Sr4NbVO8 (Cmmm)
functional: r²SCAN+U
convex hull distance ΔE_hull: 0.0 meV per atom
crystal density: 5.25 g/cm^3

Gd3WO6(BO3) (P63)
functional: r²SCAN
EFG tensor eigenvalue Vzz for B: 2.74 ×10²¹ V/m²
EFG asymmetry parameter η at the B site: 0.00
magnitude of the B quadrupole coupling constant: 2.68 MHz
highest nuclear quadrupole resonance frequency of boron: 1.34 MHz